Computed values

## AlN in the flat-layer P6_3/mmc-type hexagonal structure (planarity imposed), with Mg on 8.33% and Hf on 8.33% of cation sites, in-plane cell vectors of the wurtzite phase's (0001) plane scaled by +1% biaxial strain, one special quasi-random Al40Mg4Hf4N48 cell
r²SCAN+rVV10 results
effective number of nearest neighbors of Al: 3.7
mean interatomic distance from Al to its bonded neighbors: 1.861 Å
effective number of nearest neighbors of Mg: 4.3
mean interatomic distance from Mg to its bonded neighbors: 2.009 Å
effective number of nearest neighbors of Hf: 4.4
mean interatomic distance from Hf to its bonded neighbors: 2.026 Å

## Hf/C co-substituted zinc-blende Al0.67Sc0.33N with cation-site Hf and anion-site C fractions of 8.33% and 8.33% respectively, fully relaxed, single Al28Sc16Hf4C4N44 SQS
r²SCAN+rVV10 results
effective number of nearest neighbors of Al: 4.0
mean interatomic distance from Al to its bonded neighbors: 1.927 Å
effective number of nearest neighbors of Sc: 4.0
mean interatomic distance from Sc to its bonded neighbors: 2.085 Å
effective number of nearest neighbors of Hf: 4.0
mean interatomic distance from Hf to its bonded neighbors: 2.070 Å

## orthorhombic Pca2_1 Hf0.5Zr0.5O2 with Al and Ti on 6.25% and 3.12% of the cation sites and compensating V_O on 1.56% of the O sites, fully relaxed, single Zr15Hf14Al2TiO63 SQS
r²SCAN+rVV10 results
effective number of nearest neighbors of Al: 5.0
mean interatomic distance from Al to its bonded neighbors: 1.906 Å
effective number of nearest neighbors of Hf: 6.6
mean interatomic distance from Hf to its bonded neighbors: 2.125 Å
effective number of nearest neighbors of Zr: 6.5
mean interatomic distance from Zr to its bonded neighbors: 2.133 Å

## antipolar orthorhombic (Pbca) Hf0.5Zr0.5O2 with Al on 6.25% of the cation sites and Ta on 6.25% of the cation sites, clamped to the polar phase's (001) plane at 0% biaxial strain, in its own lowest orientation, one quasi-random Hf14Zr14Al2Ta2O64 cell
r²SCAN+rVV10 results
effective number of nearest neighbors of Al: 5.5
mean interatomic distance from Al to its bonded neighbors: 1.981 Å
effective number of nearest neighbors of Hf: 6.8
mean interatomic distance from Hf to its bonded neighbors: 2.132 Å
effective number of nearest neighbors of Zr: 6.8
mean interatomic distance from Zr to its bonded neighbors: 2.144 Å

## Al/Y co-doped o-HfO2 (nonpolar Pbcn, 3.12 cation% Al, 3.12 cation% Y, 1.56% of O sites vacant for charge compensation), fully relaxed, single Hf30AlYO63 SQS
r²SCAN+rVV10 results
effective number of nearest neighbors of Al: 4.9
mean interatomic distance from Al to its bonded neighbors: 1.871 Å
effective number of nearest neighbors of Hf: 5.8
mean interatomic distance from Hf to its bonded neighbors: 2.079 Å
effective number of nearest neighbors of Y: 5.9
mean interatomic distance from Y to its bonded neighbors: 2.240 Å

## zinc blende Al0.67Sc0.33N co-doped with 2.08% Mg and 2.08% Si on the cation sites, fully relaxed, single Al30Sc16SiMgN48 SQS
r²SCAN+rVV10 results
effective number of nearest neighbors of Al: 4.0
mean interatomic distance from Al to its bonded neighbors: 1.910 Å
effective number of nearest neighbors of Sc: 4.0
mean interatomic distance from Sc to its bonded neighbors: 2.072 Å
effective number of nearest neighbors of Mg: 4.0
mean interatomic distance from Mg to its bonded neighbors: 2.064 Å

## zinc blende Al0.75Sc0.25N co-doped with 4.17% Mg and 4.17% Si on the cation sites, fully relaxed, single Al32Sc12Si2Mg2N48 SQS
r²SCAN+rVV10 results
effective number of nearest neighbors of Al: 4.0
mean interatomic distance from Al to its bonded neighbors: 1.907 Å
effective number of nearest neighbors of Sc: 4.0
mean interatomic distance from Sc to its bonded neighbors: 2.060 Å
effective number of nearest neighbors of Mg: 4.0
mean interatomic distance from Mg to its bonded neighbors: 2.042 Å

## layered hexagonal (held flat) Al0.67Sc0.33N with C on 2.08% of the anion sites and O on 2.08% of the anion sites, stress-free, one quasi-random Al32Sc16CN46O cell
r²SCAN+rVV10 results
effective number of nearest neighbors of Al: 4.5
mean interatomic distance from Al to its bonded neighbors: 1.972 Å
effective number of nearest neighbors of Sc: 4.8
mean interatomic distance from Sc to its bonded neighbors: 2.111 Å
effective number of nearest neighbors of N: 4.5
mean interatomic distance from N to its bonded neighbors: 2.011 Å